Computed values

Crystal & System & Method & Remark & Result \\
\hline
Ta(N(CH3)2)5(NH3) adsorbed on N-terminated ε-TaN(10-11) & - & rev-vdW-DF2 & some starts fell apart, so it may be short-lived & net adsorbate charge (Bader partitioning of the electron density) -0.26 e; ΔΦ upon adsorption (1 adsorbate per 1.96 nm²) -1.23 eV; ω$_{max}$ of the adsorbate (harmonic) 3473 cm⁻¹ \\
gaseous NiOF & name: fluorooxonickel & binary-encounter-Bethe (BEB) theory on Hartree-Fock orbitals with an ωB97M-V threshold & not checked against measurements; its ionization threshold is unsure; Hartree-Fock's electronic state may differ from DFT's & peak electron-impact total ionization cross section (TICS) 4.89 Å²; peak position of the electron-impact ionization cross section 123 eV \\
t-Hf$_{0.5}$Zr$_{0.5}$O$_{2}$:Mn (P42/nmc) with 3.12% Mn on the cation sublattice and 1.56% charge-compensating V_O on the O sublattice & stress-free, one quasi-random Zr16Hf15MnO63 cell & PBEsol & the same calculation in r2SCAN+rVV10 missed its lab check & orientationally averaged static dielectric constant, clamped cell 67.7; smallest principal static relative permittivity, strain-clamped 20.2; intermediate principal value of the clamped static dielectric tensor 81.2; largest eigenvalue of the static dielectric tensor at fixed strain 101.7 \\
gaseous SF4Br & name: bromotetrafluorosulfur & binary-encounter-Bethe (BEB) theory on Hartree-Fock orbitals with an ωB97M-V threshold & not checked against measurements; a species has a lower, rearranged form & peak electron-impact total ionization cross section (TICS) 9.92 Å²; peak position of the electron-impact ionization cross section 96 eV \\
gas-phase protolysis Cu(hfac)(vtms) + HCl → Cu(vtms)Cl + Hhfac & Hhfac: hexafluoroacetylacetone (enol), hfac: hexafluoroacetylacetonate, vtms: vinyltrimethylsilane, SiC5H12 & transition-state theory with Eckart tunneling on ωB97M-V//ωB97X-D3(BJ) & this method missed its lab check on rates & log10 of the ratio of reaction rate to collision rate at 100 °C in the high-pressure limit -5.3; log10 of the ratio of reaction rate to collision rate at 200 °C in the high-pressure limit -5.2; log10 of the ratio of reaction rate to collision rate at 300 °C in the high-pressure limit -5.1; log10 of the ratio of reaction rate to collision rate at 400 °C in the high-pressure limit -5.0 \\
gamma-InSe & F at the Se position, on the 3a site with 3 In neighbours at a mean 2.65 Å, with the pure elements as reservoirs & HSE06 & not checked against measurements & E$_{form}$ (E$_{F}$ at midgap) -1.32 eV; energetically most favorable charge state, Fermi level halfway between VBM and CBM 1 e; E$_{form}$ at the VBM (q = +1) -1.89 eV; E$_{form}$ at the VBM (q = -1) -0.07 eV \\
elementary step CCCHCCC* + * → CHCCC* + C2* on Mo(321) & - & harmonic transition-state theory on RPBE//rev-vdW-DF2 & - & 200 °C forward rate constant, log10(k/s⁻¹) 5.1; 300 °C forward rate constant, log10(k/s⁻¹) 6.5; 400 °C forward rate constant, log10(k/s⁻¹) 7.5; log10 of the reverse rate constant in s⁻¹ at 300 °C, per site at unit coverages 1.2 \\
single Ru adatom on monolayer MoSe$_{2}$ & unreacted with the surface & HSE06+D3(BJ)//r2SCAN+rVV10 & the same calculation in r2SCAN+rVV10 missed its lab check & E$_{b}$ = E$_{slab}$ + E$_{atom}$ − E$_{slab}$+atom 2.38 eV \\